TiSi₂ (Fddd, orthorhombic), O in an interstitial position, competing low-energy geometry, O–Si coordination number 2, d(O–nearest ideal Si site) = 1.26 Å
functional: RPBE on rescaled r²SCAN geometries
remark: not checked against measurements
relative energy E_rel with respect to the site most favoured by r2SCAN (O with 2 Si and 1 Ti neighbours, no zero-point correction): 0.07 eV